Simulation summary

According to PET-OMat-S (machine-learned potential), tetragonal GaCo2Nb (P4/mmm) has a formation energy from the elements of -0.21 eV atom⁻¹.

At the DFT (r2SCAN) level, trigonal ordered Sn0.125Ge0.625Si0.25 (P3m1) (P3m1 order with 30% unlike pairs) shows a formation energy from the elements of 0.07 eV atom⁻¹.